At the HSE06 level, the (100) face of MgGa$_{2}$GeN$_{4}$ (space group I$\bar{4}$2m, tetragonal) (thickness t = 4.6 Å) shows a calculated direct band gap of 0.273 eV. According to PBEsol, V2TiO5 (space group Cmcm) has a volume per atom of 11.0 A^3/atom. At the vdW-DF3-opt2 level, a thin (100)-oriented layer of Pd$_{2}$Au$_{6}$Al (thickness ≈ 14 Å, indices referred to the ordered cell) shows a workfunction of 5.28 eV. At the LDA level, the (101) face of Ru$_{2}$CoAl$_{3}$ (space group P4/mmm, tetragonal) (thickness t = 13.9 Å) (remark: doubtful: it includes the strain energy of another functional's geometry) shows a γ$_{surf}$ of 2.91 J/m². At the mBJ level, MgZnSc4Se8 (space group F-43m) shows a direction-averaged hole mass m$_{h}$ (harmonic mean) of 0.505 mₑ. At the PBEsol level, a P$_{\mathrm{As}}^{0}$ center (site 2 of 7) in ordered InP$_{0.125}$As$_{0.875}$ (space group Pm, monoclinic) (supercell size: 32 atoms, reference: pure elements) shows a defect formation enthalpy ΔH$_{f}$ of 0.02 eV. At the LDA level, a 2D form of SrGe$_{2}$As$_{2}$ (space group R$\bar{3}$m, rhombohedral) (1-layer) shows an ionisation energy of 4.61 eV. According to HISS+SOC, the (10$\bar{1}$0) face of Y$_{3}$PtAl$_{3}$Ge$_{2}$ (space group P$\bar{6}$2m, hexagonal) (thickness t = 12.0 Å) has a workfunction of 3.06 eV. According to SevenNet-l3i5 (machine-learned potential), La$_{2}$Pd$_{5}$PtSi (space group Cm, monoclinic) has a formation energy of -0.97 eV atom⁻¹. According to MS1, the (100) face of LaBiTe (space group Pnma, orthorhombic) (thickness t = 4.0 Å) (remark: doubtful) has a workfunction of 3.99 eV. At the r2SCAN level, the (100) surface of In4GeS3 (space group Pmmn) (11.1 Å film) shows a mean distance to the closest neighbouring atom of 2.625 Å, a slab thickness between the outermost nuclei of 9.060 Å and a minimum distance between any two atoms of 2.535 Å. According to r2SCAN, the (010) surface of In5N2As2Sb (space group Cm) (8.0 Å film) has a γ$_{surf}$ of 0.48 J/m². At the r2SCAN+D3(BJ)-ATM+SOC level, a V$_{\mathrm{Au}}^{0}$ center in Ir$_{2}$AuZn$_{4}$ (space group Cmmm, orthorhombic) (supercell size: 28 atoms, reference: pure elements) shows a defect formation enthalpy ΔH$_{f}$ of 0.54 eV. According to r2SCAN, a neutral B-on-Ga antisite in GaAl2BAs4 (space group Pmm2) (64-atom cell, from the pure elements) has a defect formation enthalpy ΔH$_{f}$ of 1.73 eV. According to vdW-DF3-opt2, the (10-10) surface of Sc2Pt3Sn (space group P-3m1) (8.0 Å film) (remark: doubtful: it includes the strain energy of another functional's geometry) has a γ$_{surf}$ of 1.38 J/m². At the r2SCAN level, a Pb$_{\mathrm{Bi}}$ center (8-fold site) in CaRhBi$_{2}$ (space group P4/nmm, tetragonal) (on 1 of 16 sublattice sites) shows an average DOS within approximately ±0.4 eV of the Fermi level of 0.558 states/eV per atom.